r2SCAN gives the point defect C_P (next to 3 Mo and 3 Ta) in TaWMo2P4 in P3m1 (1 out of 16) a length of lattice vector a of 3.239 angstrom, a length of lattice vector c of 12.78 angstrom, a mean dopant-site bond length (CN = 6) of 2.359 angstrom and an atomic volume change ΔΩ/Ω_0 of -1.667 %. HSE06 predicts that the point defect Se_Cl (4-fold site) in RbAuCl4 in C2/c (1 out of 24) has a length of lattice vector a of 12.59 angstrom, a unit cell dimension b of 6.068 angstrom, a length of lattice vector c of 10.43 angstrom, an average distance from the impurity site to its closest neighbour of 2.382 angstrom and an atomic volume change ΔΩ/Ω_0 of 1.525 %. PBEsol gives VCrPt2 in P4/mmm (remark: doubtful) a length of lattice vector a of 2.666 angstrom, a length of lattice vector c of 3.831 angstrom, a D_calc of 15.03 g/cm³, an average distance from each atom to its closest neighbor of 2.666 angstrom, a mean nearest-neighbour (NN) distance of vanadium for a coordination number of 12 of 2.680 angstrom and a mean nearest-neighbour (NN) distance of chromium for a coordination number of 12 of 2.680 angstrom. PBEsol predicts that Ru3NiAl4 in I4/mmm has a length of lattice vector a of 4.163 angstrom and a length of lattice vector c of 11.84 angstrom. r2SCAN gives the point defect Sn_Al in 211 MAX phase Nb2AlC (25% Sn doping) a length of lattice vector a of 3.141 angstrom, a length of lattice vector c of 13.95 angstrom, a mean dopant-site bond length (CN = 12) of 3.065 angstrom and an atomic volume change ΔΩ/Ω_0 of 2.423 %. r2SCAN+D3(BJ) predicts that the point defect Se_O (site 2 of 4) in BiIO4 in Pca21 (1 out of 16) has a length of lattice vector a of 5.797 angstrom, a unit cell dimension b of 11.26 angstrom, a length of lattice vector c of 5.849 angstrom, an average distance from the impurity site to its closest neighbour of 2.514 angstrom and an atomic volume change ΔΩ/Ω_0 of 7.165 %. HSE06 gives Te substituting for Mg in MgC2 in P42/mnm (1 in 8) a length of lattice vector a of 4.010 angstrom, a length of lattice vector c of 4.950 angstrom, a mean dopant-site bond length (CN = 2) of 2.290 angstrom and an atomic volume change ΔΩ/Ω_0 of 4.443 %. r2SCAN gives the point defect Hf_Y in Y2Sc6O in Fm-3m (1 out of 8) a length of lattice vector a of 9.431 angstrom, a mean dopant-site bond length (CN = 12) of 3.247 angstrom and an atomic volume change ΔΩ/Ω_0 of -1.471 %. r2SCAN predicts that the point defect Ti_Ta (next to 8 Mo and 6 Ta) in Ta3Mo5 in I4mm (1 out of 12) has a length of lattice vector a of 4.513 angstrom, a length of lattice vector c of 12.84 angstrom, a mean dopant-site bond length (CN = 14) of 2.962 angstrom and an atomic volume change ΔΩ/Ω_0 of -0.330 %. r2SCAN gives the point defect Cu_Zn in K4ZnSb2 in R-3m (1 out of 4) a length of lattice vector a of 5.969 angstrom, a length of lattice vector c of 28.90 angstrom, a mean dopant-site bond length (CN = 2) of 2.440 angstrom and an atomic volume change ΔΩ/Ω_0 of -0.813 %. r2SCAN gives the point defect Ga_Al in double perovskite Sr2AlTaO6 (1 out of 4) a length of lattice vector a of 7.814 angstrom, a mean dopant-site bond length (CN = 6) of 1.951 angstrom and an atomic volume change ΔΩ/Ω_0 of 1.056 %. r2SCAN+rVV10 predicts that the point defect P_Se (site 2 of 2) in W2SeTe3 in Cm (1 out of 4) has a length of lattice vector a of 28.35 angstrom, a unit cell dimension b of 3.485 angstrom, a length of lattice vector c of 6.028 angstrom, a mean dopant-site bond length (CN = 3) of 2.395 angstrom and an atomic volume change ΔΩ/Ω_0 of -0.916 %.